Simulation summary

Calculations on L21 Ni2ZnGe (pressure: 6 GPa) with r²SCAN (remark: without LO-TO splitting) yield a top zone-centre optical mode of 235 1/cm.